Computed values

When a neutral Ir-on-Pt antisite defect (IrPt) in W$_2$Ir$_9$Pt in P4/mmm (48 atoms/cell) is calculated with GAM, the density of states within about 0.4 eV of the Fermi level is 0.735 states/eV per atom.

We ran r2SCAN+rVV10 on normal spinel NiAl$_2$O$_4$ (remark: doubtful: the cells may be in different spin or electronic states, so their differences needn't come from the stated change) and found that its density of states within about 0.4 eV of the Fermi level is 0.428 states/eV per atom and its largest spin moment on one atom is 1.629 μB.

When substitutional Si on the Ga site (SiGa) in Sc$_2$Pt$_2$Ga in Immm (on 1 of 6 sublattice sites) is calculated with vdW-DF3-opt2, the density of states within about 0.4 eV of the Fermi level is 0.685 states/eV per atom.

When RuPtGa$_2$ in P4/mmm is calculated with TASK, the density of states within about 0.4 eV of the Fermi level is 0.276 states/eV per atom.